First-principles data

CdIBr (P3m1)
functional: GGA-PBE
ρ: 4.63 g/cm3
energy relative to the most stable decomposition products: 26 meV atom⁻¹
E_coh per atom: 1.87 eV per atom

ZrCoGa (#189)
functional: r2SCAN meta-GGA
ρ: 7.86 g/cm3
E_coh per atom: 4.94 eV per atom
electronic density of states at the Fermi level N(E_F): 0.597 per eV per atom